Within GGA-PBE, the (001) surface of rutile GeO2 [P42/mnm, #136] (film thickness 4.4 Å) is found to have a nearest-neighbor distance averaged over all atoms of 1.795 Å, a height difference between the highest and lowest nuclei in the film of 3.283 Å and a smallest interatomic separation of 1.771 Å.
Within GGA-PBE, B substituting for C (site 2 of 3) in SnC [P63mc] (1 in 24) (remark: doubtful) is found to have a net spin magnetic moment per cell of 0.351 μB and a maximum spin magnetic moment on a single atom of 0.128 μB.
As measured, bulk ZnSe0.5Te0.5 (alloy, F-43m) has a band gap of 2.12 eV. The (11-20) surface of Zn2SeTe [P3m1, #156] (film thickness 6.3 Å) was studied in PBE+D3(BJ), where its calculated E_g equals 2.05 eV.
Within GGA-PBEsol, ReCsN2F2 [C2/c, #15] is found to have a mean atomic volume of 18.7 Å³/atom.
K4Se5S [Cm] was studied in GGA-PBEsol, where its formation energy equals -0.79 eV atom⁻¹.
Within SevenNet-l3i5 (machine-learned potential), gadolinium ruthenium palladium silicide (GdRuPdSi2) [I-4m2, #119] is found to have a mean atomic volume of 17.1 Å³/atom.
Chlorine at the tellurium position (Cl_{Te}) (site 1 of 2) in W2SSeTe2 [P3m1, #156] (1 in every 8 substituted) was studied in rev-vdW-DF2, where its calculated largest energy gap near the Fermi level equals 0.230 eV and its calculated occupied-unoccupied gap equals 0.000 eV.
A neutral bismuth antisite on the antimony site (Bi_{Sb}) in BiSbSe2Te [R3m, #160] (35-atom host supercell, chemical potentials taken from the elemental phases) was studied in MACE-MPA-0+D3(BJ) (machine-learned potential), where its E_f equals -0.32 eV.
Zirconium on a lattice site (Zr_{La}) in La [I4/mmm, #139] (1 in every 36 substituted) was studied in r²SCAN, where its electronic DOS in a window of about ±0.4 eV centered on the Fermi energy equals 1.563 states/eV per atom.
Within r²SCAN, a neutral aluminum antisite on the tungsten site (Al_{W}) in niobium tungsten aluminum carbide (NbWAlC) [P63mc, #186] (supercell size: 32 atoms) is found to have an electronic DOS in a window of about ±0.4 eV centered on the Fermi energy of 0.403 states/eV per atom.
As measured, SiO2 (amorphous) has an ionisation energy of 9.4 eV. The (001) surface of low cristobalite (SiO2) (film thickness 8.8 Å) was studied in GGA-PBEsol, where its valence band maximum below the vacuum level equals 8.08 eV.
lanthanum silver antimonide (LaAgSb2) [P4/nmm, #129] was studied in r²SCAN (remark: doubtful), where its electronic DOS in a window of about ±0.2 eV centered on the Fermi energy equals 0.228 states/eV per atom.
The (10-10) surface of magnesium zinc selenide (MgZnSe2) [P63mc, #186] (film thickness 10.6 Å) was studied in GGA-PBEsol, where its surface energy equals 0.53 J m-2.
Within GGA-PBE, the (11-20) surface of Al2Ga2SbAs3 [R3m, #160] (film thickness 4.1 Å) is found to have a surface energy of 0.44 J m-2.
The (11-20) surface of Al2CS [R3m, #160] (film thickness 6.9 Å) was studied in r²SCAN, where its CBM depth below vacuum equals 3.59 eV.
The (111) surface of vacancy-ordered double perovskite Rb2WCl6 [Fm-3m] (17.0 Å film) was studied in GGA-PBEsol, where its surface energy equals 0.08 J m-2.
A two-dimensional (2D) nanosheet of titanium sulfide (TiS3) [P21/m, #11] (layer count 1) was studied in LDA, where its valence band maximum below the vacuum level equals 5.54 eV.
Within GGA-PBEsol, the (10-10) surface of magnesium palladium oxide (MgPdO2) [R-3m, #166] (film thickness 5.3 Å) is found to have a surface energy of 0.74 J m-2.
The (110) surface of CaSrPCl [P4/mmm, #123] (film thickness 6.1 Å) was studied in rSCAN, where its calculated E_g equals 1.51 eV.
Within mBJ, lead zirconium titanium oxide (Pb2ZrTiO6) [P4mm, #99] is found to have a directionally averaged hole effective mass (harmonic mean) of 0.651 m_0.
Within GGA-PBEsol, the (110) surface of W-Mo compound WMo2 [I4/mmm, #139] (film thickness 6.7 Å) is found to have a surface energy of 3.37 J m-2.
Within r²SCAN+rVV10, half-Heusler SnPtTi is found to have a calculated largest energy gap near the Fermi level of 1.004 eV and a calculated occupied-unoccupied gap of 1.004 eV.
Neutral carbon in an interstitial position (C_{i}) in iron cobalt nickel boride (Fe2CoNiB2) [Fmm2, #42] (36-atom host supercell, chemical potentials taken from the elemental phases) was studied in r²SCAN (remark: doubtful: it includes the strain energy of another functional's geometry), where its E_f equals 3.86 eV.
A neutral Al-on-Cu antisite in MnCuAl4 [I422] (24-atom cell, from the pure elements) was studied in GGA-PBE, where its E_f equals 0.95 eV.